When Ba$_2$CuO$_2$F [No. 166] (-1% (0001) biaxial strain) is calculated with vdW-DF-cx, the calculated minimum direct band gap is 2.456 eV. When MgZnGeS4 [I-4] is calculated with PBEsol+U, the calculated minimum direct band gap is 2.429 eV. We ran DD-r²SCANH on LaPbSbO$_6$ [No. 149] (at a pressure of 5 GPa) and found that its calculated minimum direct band gap is 4.988 eV. We ran HSE06 on B8 magnesium oxide and found that its calculated minimum direct band gap is 6.250 eV. In experiments on MgO (rocksalt, Fm-3m), the band gap is 7.77 eV (300 K).